At the PBEsol level, Sn6SSe2Te3 (C2/m, No. 12) (under biaxial strain of +2% in the (001) plane, other dimensions fixed) shows an energy relative to the unstrained cell of 7.863 meV/atom and a mean in-plane stress, positive in tension of 2.179 GPa.
According to GFN1-xTB (tight binding), alpha-Si3N4 (P31c) (-3% uniaxial strain along [1-100]) (remark: doubtful: it includes the strain energy of another functional's geometry) has an energy relative to the unstrained cell of 25.09 meV/atom.
At the r²SCAN level, AlB3Sb4 (P-43m) (+2.25% shear strain between [001] and [110]) shows an energy relative to the unstrained cell of 2.309 meV/atom and a shear stress of 1.565 GPa.
According to PET-OMat-S (machine-learned potential), Ni3PdPt2Fe2 (Pmm2, No. 25) (under uniaxial strain of -4.5% in the [001] direction, other dimensions fixed) has an energy relative to the unstrained cell of 13.92 meV/atom and a uniaxial stress, positive in tension of -9.308 GPa.
According to PBE, novgorodovaite (CaCH2O3Cl) (biaxial ε_∥ = +2%, (001) plane) has an energy relative to the unstrained cell of 3.070 meV/atom and a mean in-plane stress, positive in tension of 2.191 GPa.
At the MACE-MPA-0 (machine-learned potential) level, CaWO4 (I41/a) (-2% biaxial strain in the (001) plane) shows an energy relative to the unstrained cell of 5.700 meV/atom and a mean in-plane stress, positive in tension of -3.505 GPa.
According to PBEsol, thortveitite-type Y2Si2O7 (uniaxial strain ε = +1% along [010]) has an energy relative to the unstrained cell of 0.390 meV/atom and a uniaxial stress, positive in tension of 0.930 GPa.
According to PBEsol, Al3P2As (C222, No. 21) (biaxial ε_∥ = +0.8%, (001) plane) has an energy relative to the unstrained cell of 0.959 meV/atom and a mean in-plane stress, positive in tension of 0.930 GPa.
According to PW91, tetragonal TiBaO3 (P4mm, No. 99) (biaxial ε_∥ = +2.4%, (100) plane) (remark: doubtful: it includes the strain energy of another functional's geometry) has an energy relative to the unstrained cell of -8.878 meV/atom.
According to PET-OMAD-S+D3(BJ) (machine-learned potential), ordered BiSbSe1.5Te1.5 (R3m, No. 160) (uniaxial strain ε = +2% along [11-20]) has an energy relative to the unstrained cell of 1.227 meV/atom and a uniaxial stress, positive in tension of 0.689 GPa.
At the MACE-MPA-0 (machine-learned potential) level, AlGaInP3 (Imm2, No. 44) (biaxial ε_∥ = +3%, (001) plane) shows an energy relative to the unstrained cell of 13.04 meV/atom and a mean in-plane stress, positive in tension of 2.947 GPa.
According to PET-MAD-S 1.6 (machine-learned potential), Ba2SI2 (Ibam, No. 72) (uniaxial strain ε = +1.5% along [010]) has an energy relative to the unstrained cell of 0.828 meV/atom and a uniaxial stress, positive in tension of 0.394 GPa.
At the MACE-MPA-0 (machine-learned potential) level, rutile VO2 (under biaxial strain of +2% in the (001) plane, other dimensions fixed) (remark: doubtful: it relaxed to a cell whose proportions differ from the given one's by over 8%) shows an energy relative to the unstrained cell of 9.801 meV/atom and a mean in-plane stress, positive in tension of 5.917 GPa.
According to PBE, CdZn2O3 (Cmc2_1, No. 36) (under biaxial strain of +3% in the (001) plane, other dimensions fixed) has an energy relative to the unstrained cell of 19.12 meV/atom and a mean in-plane stress, positive in tension of 7.016 GPa.
At the optB88-vdW level, ordered W0.25Mo0.75S2 (P-6m2, No. 187) (biaxial ε_∥ = -0.8%, (0001) plane) (remark: doubtful: it includes the strain energy of another functional's geometry) shows an energy relative to the unstrained cell of -1.253 meV/atom.
According to PBEsol, ordered Sn0.3Ge0.4Si0.3 (R3m, No. 160) (shear strain of +1.8% between the [1-100] and [0001] directions) has an energy relative to the unstrained cell of 0.885 meV/atom and a shear stress of 0.623 GPa.
According to PET-OMat-S (machine-learned potential), cubic Heusler GaMnNi2 (biaxial ε_∥ = -1%, (001) plane) has an energy relative to the unstrained cell of -0.529 meV/atom and a mean in-plane stress, positive in tension of 0.669 GPa.
At the MACE-MPA-0+D3(BJ) (machine-learned potential) level, HgZnSe2 (P3m1) (+3% shear strain between [11-20] and [1-100]) shows an energy relative to the unstrained cell of 0.929 meV/atom and a shear stress of 0.386 GPa.
According to PBEsol, GeSi2N4 (P2_1/m, No. 11) (under uniaxial strain of +2% in the [010] direction, other dimensions fixed) (remark: doubtful) has an energy relative to the unstrained cell of 6.371 meV/atom.
According to GFN1-xTB (tight binding), wurtzite GaP (P6_3mc, No. 186) (biaxial ε_∥ = +3%, (11-20) plane) has an energy relative to the unstrained cell of 17.41 meV/atom and a mean in-plane stress, positive in tension of 3.972 GPa.
At the MACE-MPA-0 (machine-learned potential) level, ordered Ga0.875Al0.125P (P-4m2, No. 115) (biaxial ε_∥ = +2.4%, (001) plane) shows an energy relative to the unstrained cell of 8.766 meV/atom and a mean in-plane stress, positive in tension of 2.775 GPa.
At the PBEsol level, wolframite-type WMgO4 (biaxial ε_∥ = -0.8%, (100) plane) shows an energy relative to the unstrained cell of 1.247 meV/atom and a mean in-plane stress, positive in tension of -2.025 GPa.
According to PET-OMat-S+D3(BJ) (machine-learned potential), ordered MoTe0.75S1.25 (Cm, No. 8) (biaxial ε_∥ = -1.5%, (100) plane) has an energy relative to the unstrained cell of 6.132 meV/atom and a mean in-plane stress, positive in tension of -3.347 GPa.
At the PBE level, Li2AsPS6 (Cm, No. 8) (biaxial ε_∥ = +2%, (100) plane) shows an energy relative to the unstrained cell of 1.174 meV/atom and a mean in-plane stress, positive in tension of 0.400 GPa.